{"compound": "ordered Sr₃Si₀.₇₅Ge₀.₂₅O", "space_group": "Pm", "method": "DFT-PBEsol", "remark": "doubtful: the gap is so narrow that the bands may be inverted", "m_e* [m_e]": 0.11}